Simulation summary

HSE06 ΔSCF on r2SCAN+rVV10 geometries gives a C atom (in a molecule with no bond to the surface; bonded to 2 H and 2 C) of intact adsorbed (2,4-dimethylpentadienyl)(ethylcyclopentadienyl)ruthenium on hydroxylated α-Al2O3(0001) slab carrying 15.3 bridging OH groups per square nanometer of surface (adsorbed at a surface density of 0.73 × 10¹⁴ per cm²) (remark: its lab check passed, but had no case like this) a BE(C 1s) relative to E_vac of the surface prior to adsorption (single-line experimental calibration) of 289.76 eV.
HSE06 ΔSCF on r2SCAN+rVV10 geometries predicts that a C atom (in a molecule with no bond to the surface; bonded to H, 2 C and Ru; one of 8 alike) of intact adsorbed Ru(EtCp)2 on hydroxylated monoclinic HfO2 (-111) facet with 2.3 terminal OH and 2.3 μ-OH groups per nm² (adsorbed at a surface density of 0.76 × 10¹⁴ per cm²) (remark: its lab check passed, but had no case like this) has a BE(C 1s) relative to E_vac of the surface prior to adsorption (single-line experimental calibration) of 289.62 eV.
r2SCAN ΔSCF on r2SCAN+rVV10 geometries predicts that a C atom (bonded to H and 2 C, and to Ru of the surface; C-C 1.44 to 1.48 Å, C-surface Ru 2.17 Å; one of 2 alike) of intact adsorbed Mo(C6H6)2 on bare Ru(0001) (coverage 0.99 per nm²) (remark: its lab check passed, but had no case like this; partly dissociated, with a bond stretched by over 18%; at best metastable, as a reacted form is lower) has a BE(C 1s) relative to the Fermi edge with single-line experimental calibration of 283.81 eV.
PBEsol ΔSCF on r2SCAN+rVV10 geometries predicts that a C atom (bonded to 3 H and Pt, and to Ta of the surface) of intact adsorbed Pt(MeCp)Me3 on clean, distorted cubic TaN(100) surface (adsorbed at a surface density of 0.65 × 10¹⁴ per cm²) (remark: its lab check passed, but had no case like this; the thin slab distorts; the surface is metastable, as it has a lower form; partly dissociated, with a bond stretched by over 18%; the slab is probably too thin, so it may be 0.4 eV off) has a BE(C 1s) relative to the Fermi edge with single-line experimental calibration of 284.03 eV.
HSE06 ΔSCF on r2SCAN+rVV10 geometries gives a C atom (in CH5OSi; bonded to 3 H and Si) of the adsorbed product of the step O-SiHMe(OEt)* + H2O → O-SiHMe(OH)* + EtOH (earlier: SiHMe(OEt)2 binds at O-H and loses OEt as EtOH) on amorphous SiO2 bearing 4.1 OH groups per square nanometer (adsorbed at a surface density of 0.69 × 10¹⁴ per cm²) (remark: its lab check passed, but had no case like this; one small patch, and a learned potential made the glass; the surface is metastable, as it has a lower form; the product may have lower forms) a BE(C 1s) relative to E_vac of the surface prior to adsorption (single-line experimental calibration) of 290.16 eV.
HSE06 ΔSCF on r2SCAN+rVV10 geometries predicts that a C atom (in C2H6InO; bonded to 3 H and C) of the adsorbed product of the step O-InEt2* + H2O → O-InEt(OH)* + C2H6 (earlier: InEt3 binds at O-H and loses Et as C2H6) on hydroxylated w-ZnO(0001) with a bridging OH coverage of 5.6 nm⁻² (adsorbed at a surface density of 0.92 × 10¹⁴ per cm²) (remark: its lab check passed, but had no case like this; the slab has an unscreened polarization field; the slab's own field lowers the top's lines by roughly 0.2 eV against the substrate's; the product may have lower forms) has a BE(C 1s) relative to E_vac of the surface prior to adsorption (single-line experimental calibration) of 288.80 eV.
PBEsol ΔSCF on r2SCAN+rVV10 geometries gives a C atom (bonded to O and 2 C; one of 2 alike) of intact adsorbed acetylacetone (enol) on bare In0.5Ga0.5As(110) surface (adsorbed at a surface density of 0.69 × 10¹⁴ per cm²) (remark: its lab check passed, but had no case like this; the alloy is an ordered stand-in; less sure, as electrons probably drifted into a level that the hole pulls down) a BE(C 1s) relative to E_vac of the surface prior to adsorption (single-line experimental calibration) of 291.61 eV.
PBEsol ΔSCF on r2SCAN+rVV10 geometries gives a C atom (in C4H10N; bonded to 2 H, N and C; one of 2 alike) of reacted Hf(NEt2)4 (split into C12H30HfN3 (on O) and C4H10N (on Mo)) on Mo(110), with half a layer of O in threefold hollows (2×1) (coverage 0.55 per nm²) (remark: its lab check passed, but had no case like this; other products may be lower) a BE(C 1s) relative to the Fermi edge with single-line experimental calibration of 285.16 eV.
RPBE ΔSCF on r2SCAN+rVV10 geometries predicts that a C atom (bonded to 3 H and O; one of 3 alike) of intact adsorbed SiMe(OMe)3 on pristine Cu(111) (adsorbed at a surface density of 1.14 × 10¹⁴ per cm²) (remark: its lab check passed, but had no case like this) has a BE(C 1s) relative to the Fermi edge with single-line experimental calibration of 286.66 eV.
r2SCAN ΔSCF on r2SCAN+rVV10 geometries gives a C atom (in C6H6N; bonded to H and 2 C; one of 4 alike) of reacted aniline (split into C6H6N (on Si) and H (on N)) on β-Si3N4 (10-10) surface without adsorbates (adsorbed at a surface density of 0.76 × 10¹⁴ per cm²) (remark: its lab check passed, but had no case like this; other products may be lower; less sure, as electrons probably drifted into a level that the hole pulls down) a BE(C 1s) relative to E_vac of the surface prior to adsorption (single-line experimental calibration) of 290.99 eV.
RPBE ΔSCF on r2SCAN+rVV10 geometries predicts that a C atom (in C2H6ClSi; bonded to 3 H and Si; one of 2 alike) of reacted SiMe2Cl2 (split into C2H6ClSi (on Ir and O) and Cl (on Ir)) on (2×2) phase of fcc-site O on Ir(111) at 1/4 ML coverage (adsorbed at a surface density of 0.98 × 10¹⁴ per cm²) (remark: its lab check passed, but had no case like this; other products may be lower) has a BE(C 1s) relative to the Fermi edge with single-line experimental calibration of 283.73 eV.
PBEsol ΔSCF on r2SCAN+rVV10 geometries gives a C atom (bonded to H, C and N; one of 2 alike) of intact adsorbed 1,3-dimethylimidazol-2-ylidene on hydroxylated (001) face of anatase-phase TiO2 bearing 4.7 terminal OH groups per square nanometer (adsorbed at a surface density of 0.78 × 10¹⁴ per cm²) (remark: the real surface's full reconstruction is left out; at best metastable, as a reacted form is lower) a BE(C 1s) relative to E_vac of the surface prior to adsorption (single-line experimental calibration) of 291.40 eV.
r2SCAN ΔSCF on r2SCAN+rVV10 geometries gives a C atom (bonded to H and 2 C, and to C of the surface) of intact adsorbed acetylacetone (enol) on symmetrically dimerized bare diamond(100)(2×1) surface (adsorbed at a surface density of 0.99 × 10¹⁴ per cm²) (remark: at best metastable, as a reacted form is lower) a BE(C 1s) relative to E_vac of the surface prior to adsorption (single-line experimental calibration) of 290.27 eV, a binding energy offset of the carbon 1s photoemission peak from the substrate's own peak of -0.68 eV, a C 1s initial-state shift vs. the substrate line of -0.96 eV and a relaxation contribution to the C 1s chemical shift with respect to the substrate peak of 0.28 eV.
HSE06 ΔSCF on r2SCAN+rVV10 geometries predicts that a C atom (in C2F3O2; bonded to 3 F and C) of the adsorbed product of the step OH* + CF3COOH → O2CCF3* + H2O on OH-terminated β-Ga2O3(010) with 5.8 terminal and 5.8 bridging hydroxyls per nm² (adsorbed at a surface density of 0.73 × 10¹⁴ per cm²) (remark: its lab check passed, but had no case like this; the product may have lower forms) has a BE(C 1s) relative to E_vac of the surface prior to adsorption (single-line experimental calibration) of 298.00 eV.
HSE06 ΔSCF on r2SCAN+rVV10 geometries predicts that a C atom (in C2H6AlO; bonded to 3 H and C) of the adsorbed product of the step O-AlEt2* + H2O → O-AlEt(OH)* + C2H6 (earlier: AlEt3 monomer binds at O-H and loses Et as C2H6) on amorphous InGaZnO4 with 6.9 OH per nm² (coverage 0.86 per nm²) (remark: its lab check passed, but had no case like this; one small patch, and a learned potential made the glass; the surface is metastable, as it has a lower form; the product may have lower forms) has a BE(C 1s) relative to E_vac of the surface prior to adsorption (single-line experimental calibration) of 289.18 eV.
HSE06 ΔSCF on r2SCAN+rVV10 geometries gives a C atom (bonded to H and 2 C, and to Ga of the surface) of intact adsorbed MgCp2 on bare GaAs(110) surface (adsorbed at a surface density of 0.74 × 10¹⁴ per cm²) (remark: its lab check passed, but had no case like this; partly dissociated, with a bond stretched by over 18%) a BE(C 1s) relative to E_vac of the surface prior to adsorption (single-line experimental calibration) of 289.00 eV.
r2SCAN ΔSCF on r2SCAN+rVV10 geometries predicts that a C atom (bonded to O and 2 C, and to N of the surface) of intact adsorbed hexafluoroacetylacetone (enol) on bare GaN(10-10) surface (adsorbed at a surface density of 1.01 × 10¹⁴ per cm²) (remark: its lab check passed, but had no case like this; at best metastable, as a reacted form is lower) has a BE(C 1s) relative to E_vac of the surface prior to adsorption (single-line experimental calibration) of 292.84 eV.
r2SCAN ΔSCF on r2SCAN+rVV10 geometries gives a C atom (bonded to 3 H and C; one of 4 alike) of intact adsorbed Zr(NEtMe)4 on bare NiSi(010), in the setting Pnma, whose b is the shortest axis (coverage 0.44 per nm²) (remark: its lab check passed, but had no case like this; the thin slab distorts; the surface is metastable, as it has a lower form; partly dissociated, with a bond stretched by over 18%) a BE(C 1s) relative to the Fermi edge with single-line experimental calibration of 284.64 eV.
r2SCAN ΔSCF on r2SCAN+rVV10 geometries gives a C atom (in C6H14N; bonded to 3 H and C; C-C 1.53 Å; one of 2 alike) of the adsorbed product of the step SiH3(NiPr2) → SiH3* + NiPr2* on bare AlN(10-10) (coverage 1.08 per nm²) (remark: its lab check passed, but had no case like this; the product may have lower forms) a BE(C 1s) relative to E_vac of the surface prior to adsorption (single-line experimental calibration) of 290.02 eV.
PBEsol ΔSCF on r2SCAN geometries predicts that an added C atom (bonded to 1 Ti at 1.95 Å and 3 Hf at 2.07 to 2.19 Å; 2.1 Å into the monoclinic HfO2(010) from the electrode's outer plane) at interstitial C (2.1 Å into the monoclinic HfO2(010) from the electrode's outer plane) in a stack of HfO2 (monoclinic, (010) orientation) between TiN(001) electrode layers (remark: atoms' shifts narrowly missed their lab check; one small model of the interface; the stack has a lower, rebuilt form; includes a wider rearrangement of the stack; atoms move off their sites; the oxide's binding energies are probably too high) has a C 1s CEBE (zero at E_F, scale calibrated to one measured line) of 281.40 eV.
PBEsol ΔSCF on r2SCAN+rVV10 geometries gives a C atom (in C4H10AlO; bonded to 3 H and Al) of the adsorbed product of the step AlMe2(OiPr) → AlMe(OiPr)* + Me* on Ge(100)-p(2×2) (clean, buckled dimers) (adsorbed at a surface density of 0.78 × 10¹⁴ per cm²) (remark: its lab check passed, but had no case like this; the product may have lower forms) a BE(C 1s) relative to E_vac of the surface prior to adsorption (single-line experimental calibration) of 288.59 eV.
r2SCAN ΔSCF on r2SCAN+rVV10 geometries gives a C atom (bonded to 3 H and N; one of 8 alike) of intact adsorbed Ti(NMe2)4 on hydroxylated monoclinic ZrO2(-111) surface (4.5 bridging OH/nm²) (adsorbed at a surface density of 0.75 × 10¹⁴ per cm²) (remark: its lab check passed, but had no case like this; a bond of the surface opens) a BE(C 1s) relative to E_vac of the surface prior to adsorption (single-line experimental calibration) of 289.99 eV.
PBEsol ΔSCF on r2SCAN+rVV10 geometries predicts that a C atom (in C2H6Al; bonded to 3 H and Al; C-Al 1.98 Å) of the adsorbed product of the step AlMe3 → AlMe2* + Me* on bare InP(110) surface (adsorbed at a surface density of 0.68 × 10¹⁴ per cm²) (remark: its lab check passed, but had no case like this; the product may have lower forms) has a BE(C 1s) relative to E_vac of the surface prior to adsorption (single-line experimental calibration) of 288.54 eV.
r2SCAN ΔSCF on r2SCAN+rVV10 geometries gives a C atom (in C2H6In; bonded to 3 H and In; one of 2 alike) of the adsorbed product of the step InMe3 → InMe2* + Me* on bare InAs(110) (coverage 0.64 per nm²) (remark: its lab check passed, but had no case like this; the product may have lower forms) a BE(C 1s) relative to E_vac of the surface prior to adsorption (single-line experimental calibration) of 288.52 eV.